Computed values

Ru(0001)-p(2×2)-O (θ = 1/4, hcp sites), C atom (bonded to H, N and 2 C; one of 2 alike) of intact adsorbed SiH3(NiPr2), adsorption density 0.99 nm⁻² | r2SCAN ΔSCF on r2SCAN+rVV10 geometries (remark: not checked against measurements; at best metastable, as a reacted form is lower) | initial-state part of the C 1s shift (relative to C bonded to H, N and 2 C in gaseous SiH3(NiPr2), after adding the adsorbate-free surface's work function): 0.92 eV